DFT results

6H-silicon carbide in P63mc, no. 186, Si 2p3/2 core level / HSE06 / binding energy EB (E_VBM = 0) 98.82 eV